According to PBEsol ΔSCF on r2SCAN+rVV10 geometries, a surface Ru atom (bonded to H and 9 Ru, and to Si of the adsorbate; 1.1 Å below the adsorbate-free surface's top heavy atom) beside reacted SiH2I2 (split into HISi (on O and Ru), H (on Ru) and I (on Ru)) on Ru(0001), with a quarter layer of O in hcp hollows (2×2) (coverage 0.99 per nm²) (remark: its lab check passed, but had no case like this; other products may be lower) has a Ru 3d5/2 core-electron binding energy (CEBE) from E_F on a scale anchored to one measured line of 279.70 eV and a ruthenium 3d5/2 core-electron binding energy shift (ΔCEBE) from the same level in the substrate of -0.29 eV. At the RPBE ΔSCF on r2SCAN+rVV10 geometries level, a surface Ru atom (bonded to 6 Al and 4 Ru, and to S of the adsorbate; 0.1 Å above the adsorbate-free surface's top heavy atom; one of 2 alike) beside intact adsorbed H2S on clean RuAl(110) (adsorbed at a surface density of 1.00 × 10¹⁴ per cm²) (remark: its lab check passed, but had no case like this; its calibration, in a metal, may not carry over; at best metastable, as a reacted form is lower) shows a Ru 3d5/2 core-electron binding energy (CEBE) from E_F on a scale anchored to one measured line of 278.86 eV.